monoclinic LaY₃O₆ [#5] by r2SCAN => electron Fröhlich coupling constant 2.11, polaronic binding energy of a conduction electron 152 meV, electron effective mass including polaronic renormalisation 0.94 m0, Fröhlich polaron coupling constant for holes 6.58, ⟨ħω_LO⟩ 70 meV
tetragonal samarium arsenate (SmAsO₄) [#141], at T = 600 K by r2SCAN => third-order anharmonic force in classically sampled thermal configurations as a percent of the harmonic force 21, percent 4-phonon contribution to τ⁻¹ of heat-carrying phonons 11, 100 × κ_C/(κ_P + κ_C) 8
orthorhombic BaVSi₂O₇ [#63], at T = 300 K by r2SCAN+U => lattice heat conductivity 6.4 W/m-K, isotopically pure lattice thermal conductivity 6.4 W/m-K, lattice thermal conductivity including grain-boundary scattering (100 nm grains) 4.4 W/m-K, phonon thermal diffusivity D_ph 3.0 mm²/s, isochoric volumetric heat capacity 2.13 MJ/(m³ K), heat-capacity-weighted anharmonic phonon linewidth as a percentage of frequency 1.6
orthorhombic SrPtIn [#62] by r2SCAN => linear strain along a (%) per 1% increase in volume 0.39, per cent change in b-axis length for a unit-cell volume change of 1 per cent 0.31, percent change in lattice parameter c per 1% change in volume 0.29